Simulation summary

With r²SCAN, we obtain for As-site Si (Si_As) (site 2 of 2) in a sheet of As2O3 (substituted fraction x = 1/8) (remark: doubtful) an electron affinity of 2.74 eV. With HSE06@PBE, we obtain for the (001) surface of rock-salt NaCl (Fm-3m) (11.2 Å film) an electron affinity of 1.35 eV. In the lab, NaCl (rock salt, Fm-3m) shows an electron affinity of 0.5 eV (single crystal, from lowering of Na work function at Na colloids in NaCl, photoconductivity versus photoemission threshold).